Calculations on σ-Nb2Al with r2SCAN yield a ΔHf of -0.35 eV per atom.
Calculations on Hf16Ta2CdGa4C12Bi4 (P2/m) with r2SCAN yield a ΔHf of -0.81 eV per atom.
With r2SCAN+rVV10, we obtain for Au6PbSn (P4/nmm) a ΔHf of 0.02 eV per atom.
With r2SCAN, we obtain for BaTi8NbGa26AlO5 (Amm2) a ΔHf of -0.84 eV per atom.
With r2SCAN+rVV10, we obtain for CdAs2O6 (P-31m) a ΔHf of -1.47 eV per atom.
With r2SCAN, we obtain for dysprosium orthogallate (Pnma) a ΔHf of -3.03 eV per atom.
Calculations on LaSbN2 (Cc) with r2SCAN yield a ΔHf of -0.66 eV per atom.
With r2SCAN, we obtain for Ba2Ag(PO4)2 (C2/m) a ΔHf of -2.59 eV per atom.
Calculations on Ti4Al2Bi (I4/mmm) with r2SCAN yield a ΔHf of -0.34 eV per atom.
Calculations on Mg24Zn4PdV3O32 (I4/mmm) with r2SCAN+U yield a ΔHf of -2.67 eV per atom.
Calculations on ZnAl2P2S (P3m1) with r2SCAN yield a ΔHf of -0.83 eV per atom.
With r2SCAN+rVV10, we obtain for Sc3Zr6Ga2Ge6Te (Pmmn) a ΔHf of -0.94 eV per atom.